Calculated properties

Ni5Rh5Ir2 (#12)
functional: DFT-r2SCAN
Ir-site Vzz: -3.15 ×10²¹ V/m²
EFG asymmetry (Ir): 0.23
magnitude of the Ir quadrupole coupling constant: 62.2 MHz
maximum iridium nuclear quadrupole resonance (NQR) frequency: 31.4 MHz